Simulation summary

| Formula | Symmetry | Case | Method | Remark | Result |
|---|---|---|---|---|---|
| quartz (SiO2) | P3_221 | Ge-B pair (Ge_Si–B_Si), charge +1, spin 1, about C1 symmetry, nucleus: O with 1 B at 1.43 Å and 1 Ge at 1.79 Å, 2.49 Å from the atom with the most spin | r²SCAN on HSE06 geometries | HSE06, which gave the structure, may spread the hole too far | quadrupole coupling eQVzz/h of ¹⁷O 6.54 MHz; net spin on the atom (in its Voronoi cell) 0.410 electrons |
| amorphous InGaZnO4 (cooled at 270 K/ps) | - | O atom (bonded to 2 In and 1 Ga; 3.71 Å from the defect) at interstitial H (charge +1; as a hydroxyl; nearest metals Zn at 2.2 Å, Ga at 2.4 Å, Zn at 2.6 Å, Zn at 2.7 Å and In at 2.7 Å) | r2SCAN | such values missed their lab check; a learned potential made the glass | quadrupole coupling C_Q of ¹⁷O 4.77 MHz; field-gradient asymmetry η 0.50 |